Simulation summary

[r2SCAN+rVV10] bare Si(100) in the p(2×2) buckled-dimer reconstruction, surface Si atom (bonded to 3 Si, and to Ti of the adsorbate; 0.1 Å below the adsorbate-free surface's top heavy atom; one of 2 alike) beside reacted TiBr4 (split into Br3Ti (on Si) and Br (on Si)), adsorption density 0.85 nm⁻² (remark: other products may be lower): d_min(Si–Si) = 2.37 Å, Si-Si bond length (max) = 2.43 Å, surface–adsorbate Si–Ti bond length = 2.74 Å